DFT results

formula	space group	functional	remark	formation energy referenced to the P6/mmm phases of MgB₂ and CdB₂ [meV/atom]
orthorhombic CdMgB₄	No. 47	DFT-LDA	doubtful: it includes the strain energy of another functional's geometry	1.960